1. the gas-phase protolysis YCp3 + HCOOH → Y(HCOO)Cp2 + CpH: ωB97X-D3(BJ) Y-O distance (new bond in the first product) 2.33 Å, Y-O Mayer bond order (new bond in the first product) 0.91, Hirshfeld charge on the Y in the first product 0.59 e, H-C distance (new bond in the second product) 1.11 Å, H-C Mayer bond order (new bond in the second product) 0.92